Calculated properties

* amorphous In-Ga-Zn oxide (In:Ga:Zn = 1:2:1), In atom (bonded to 6 O at 2.05 to 2.26 Å), defect-free, quenched sample 1: HSE06 on r2SCAN geometries (remark: such values missed their lab check, which had only other elements; a learned potential made the glass) ¹¹⁵In quadrupole coupling C_Q (eQV_zz/h) -215 MHz
* amorphous SiO2 with 4.1 OH per nm², reaction CH3O3S* + H2 → MeSO3H + H* at a full inhibitor layer of methanesulfonic acid (bound by MeSO3H + OH* → CH3SO3* + H2O; 3.4 per nm²), 1.45 nm² cell, gas at 10 Pa: transition-state theory on ωB97M-V//r2SCAN+rVV10 (remark: r2SCAN+rVV10 missed its lab check on layers' densities and losses; one patch of a glass that a learned potential made; the slab has a lower form) Arrhenius activation energy for reaction from the adsorbed state (250 °C) 1.91 eV, log10 of the rate constant from the adsorbed state in s⁻¹ at 250 °C -8.5, log10 of the rate constant of the reverse reaction in s⁻¹ at 250 °C 0.7, Arrhenius desorption energy E_des of the gaseous product, T = 250 °C 0.66 eV, log10[k_des(product) (s⁻¹)] at 250 °C 10.4, log10 of the reaction probability at 250 °C -21.0
* tetragonal P42/nmc Hf0.5Zr0.5O2 with Al substituting 12.5% of the cation sites and charge-compensating vacancies on 3.12% of the O sites, clamped to the polar phase's (001) plane at -2% biaxial strain, in its own lowest orientation, one quasi-random Hf14Zr14Al4O62 cell: r2SCAN+rVV10 (remark: the tetragonal cell is distorted, and is tetragonal only on average) mean Born effective charge on Al atoms 3.17 e, mean Born effective charge on Hf atoms 5.16 e, mean Born effective charge on Zr atoms 5.24 e, mean Born effective charge on O atoms -2.55 e
* the gas-phase reaction MoF5I → MoF5 + I: a collision-limit estimate on PBE0-D3(BJ) (remark: not checked against measurements) upper-bound log10 k(p→∞) at 200 °C, with k in s⁻¹ 10.6, upper-bound log10 k(p→∞) at 300 °C, with k in s⁻¹ 11.7, upper-bound log10 k(p→∞) at 400 °C, with k in s⁻¹ 12.5
* amorphous mixed oxide of indium, gallium and zinc in the atomic proportions 3:1:2, O atom (bonded to 1 In and 2 Ga; to 1 In, 2 Ga and 1 Zn without the defect; 1.84 Å from the defect) at interstitial H (charge +1; as a hydroxyl; nearest metals Zn at 2.2 Å, Ga at 2.5 Å, Ga at 2.8 Å, Zn at 2.8 Å and In at 3.0 Å): r2SCAN (remark: such values missed their lab check; a learned potential made the glass) ¹⁷O quadrupolar coupling constant C_Q 4.32 MHz, electric field gradient asymmetry parameter 0.71
* bond scission of adsorbed MoOF4 that gives MoOF3* and F* on molybdenum (110): harmonic transition-state theory on r2SCAN+rVV10//rev-vdW-DF2 (remark: the same calculation in rev-vdW-DF2 missed its lab check on barriers; it probably has a faster way to split) base-10 logarithm of the forward reaction rate constant in s⁻¹ at 200 °C 11.5, base-10 logarithm of the forward reaction rate constant in s⁻¹ at 300 °C 11.7, base-10 logarithm of the forward reaction rate constant in s⁻¹ at 400 °C 11.8, log10 kb (s⁻¹ per site, unit coverages) at 300 °C 6.1, log10 of the reactive sticking coefficient at 300 °C 0.0
* hydroxyl-covered monoclinic HfO2(-111) with OH densities of 2.3 nm⁻² (terminal) and 2.3 nm⁻² (bridging), surface Hf atom (bonded to 6 O, and to O of the adsorbate; 1.8 Å below the adsorbate-free surface's top heavy atom; one of 2 alike) beside reacted acetylacetone (enol) (split into C5H7O2 (on Hf) and H (on O)), coverage 0.76 per nm²: PBEsol ΔSCF on r2SCAN+rVV10 geometries (remark: its lab check passed, but had no case like this; other products may be lower; less sure for a transition metal in a compound) Hf 4f7/2 relative binding energy (substrate line set to zero) 0.12 eV
* (2×1)-reconstructed Si(100) surface with each dimer capped by one OH and one H and all OH on the same side of the row, band of the O-H stretch of hydrogen-bonded OH bonded to Si (one mode per cell) at the reacting site after the step O-H* + Hf(NEtMe)4 → O-Hf(NEtMe)3* + HNEtMe, 1.2 nm² cell: r2SCAN+rVV10 (remark: the product may have lower forms; rough for a hydrogen-bonded group) Morse estimate of the anharmonic vibrational wave number 2755 cm^-1
* the gas-phase dissociative ionization e⁻ + SeF3 → SeF2⁺ + F + 2 e⁻: ωB97M-V//ωB97X-D3(BJ) (remark: not checked against measurements) 0 K thermochemical limit for the reaction 12.49 eV
* amorphous In-Ga-Zn oxide (In:Ga:Zn = 2:1:2), O atom (bonded to 1 Ga and 2 Zn; 2.80 Å from the defect) at an O vacancy (charge +2; the missing O was bonded to 2 In, 1 Ga and 1 Zn; nearest metals Ga at 2.1 Å, Zn at 2.4 Å, In at 2.4 Å, In at 2.6 Å and Ga at 3.2 Å): LAK on r2SCAN geometries (remark: such values missed their lab check; a learned potential made the glass) ¹⁷O quadrupolar coupling constant C_Q 4.73 MHz
* bond-breaking step that turns adsorbed CH3CHCH into adsorbed CH3CCH plus hydrogen adatom on Hf/N-terminated HfN(100): RPBE//rev-vdW-DF2 (remark: not checked against measurements; the program warned about an electronic state) ΔE of reaction with adsorbates at infinite separation 0.20 eV
* F on O's site in amorphous In-Ga-Zn oxide (In:Ga:Zn = 1:3:2), at an O site originally bonded to Ga at 1.85 Å, In at 2.09 Å, In at 2.09 Å, Fermi level at the conduction band minimum, against ½F2 and ½O2: r2SCAN (remark: a learned potential made the glass; not checked against measurements; one site in one model; in a larger cell the conduction band may take its electrons) E_form, charge state -1 0.22 eV
* ruthenium aluminide in Pm-3m, Mg diffusion by exchange with a vacancy, on Al's site, paired with a vacancy of Al: r2SCAN (remark: not checked against measurements; a structure wasn't relaxed in its final electronic state; the vacancy wasn't relaxed in its final electronic state) binding energy of the solute–vacancy pair (positive values mean binding) 0.24 eV
* bare rutile TiO2(110), ordered monolayer of the thiol C18H38S (R-SH → RS* + H*, R = octadecyl, H* on a surface anion): BEEF-vdW on rev-vdW-DF2 geometries (remark: not checked against measurements; sensitive to the slab's thickness; a small difference, which magnifies errors; at one density or more, not every molecule is bonded to the surface; at one density or more, protons moved, so the layer isn't quite the equation's product) incremental reaction energy per added molecule (3.49 → 5.23 nm⁻², negative if exothermic) -1.4 eV
* solid Nb(C5H4tBu)2Cl2, molecular crystal, space group P212121, 4 formula units per primitive cell: rev-vdW-DF2 mass density 1.546 g cm⁻³, shortest unit-cell edge 10.220 Å, intermediate unit cell dimension 12.843 Å, longest unit-cell edge 13.294 Å
* one H2O molecule on free-standing monolayer h-BN with a triangular nine-atom hole (six B and three N) whose 9 rim atoms each carry one H: r2SCAN+rVV10 (remark: the top lies outside the opening, and another way may avoid it) ZPE correction (permeation TS minus free-gas reference) 0.036 eV